First-principles data

Compound  Space group  Functional  Result
U2Re2C3  C2/m, #12  r2SCAN  elastic stiffness constant C44 96.4 GPa; elastic stiffness constant C55 93.3 GPa; elastic stiffness constant C66 116 GPa; elastic stiffness constant C15 31.3 GPa; elastic stiffness constant C25 6.4 GPa; elastic stiffness constant C35 18.4 GPa
Sr5AgAu2  I4/mcm, #140  r2SCAN  real part of the dielectric function at 633 nm -10; optical dielectric constant (imaginary part, 633 nm) 8.9
ordered SrAu3Ge0.5Si0.5  Pmmn, #59  r2SCAN  D(E_F) 0.39 per eV per atom
Ba4SnTe5  I4, #79  r2SCAN+rVV10  principal EFG component V_zz at the Ba site -1.63 ×10²¹ V/m²; EFG asymmetry (Ba) 1; absolute value of eQV_zz/h at the barium nucleus 9.28 MHz; highest pure quadrupole resonance frequency of barium 5.35 MHz; principal EFG component V_zz at the Sn site -10.8 ×10²¹ V/m²; EFG asymmetry (Sn) 0.00
KNaS2O7  P-1, #2  r2SCAN  electron effective mass perpendicular to the ab plane 0.50 m0; electron effective mass at 9° from the a axis 0.65 m0; m_e* at 14° from the (010) plane normal 0.67 m0
RbTlSe5  Cm, #8  r2SCAN+rVV10  Se–Se nearest-neighbor distance 2.36 angstrom; shortest Tl–Se bond length 3.26 angstrom; shortest Rb–Se bond length 3.41 angstrom
Nb2Co4Zn3  C2/m  r2SCAN  average atomic basin volume of niobium from Bader analysis 13.8 Å3; average atomic basin volume of cobalt from Bader analysis 13.3 Å3; average atomic basin volume of zinc from Bader analysis 12.6 Å3
CrReO4  C2/m, #12  r2SCAN+U  Cr 3d partial density of states at the Fermi level per eV per Cr atom 0.038; Re 5d partial density of states at the Fermi level per eV per Re atom 0.28; O 2p partial density of states at the Fermi level per eV per O atom 0.041